Calculated properties

PBE run on AlIn2O6Sc (R3) finished: electron effective mass = 0.32 m_e
LDA run on GeRh3 (Pm-3m) finished: density of states within about 0.2 eV of the Fermi level = 1.137 states/eV per atom, mean Fermi velocity = 2.622 10⁵ m/s, shear modulus (Hill average) = 74.04 GPa, Young's modulus (Hill average) = 203.5 GPa, elastic constant C11 = 313.7 GPa, elastic constant C12 = 248.2 GPa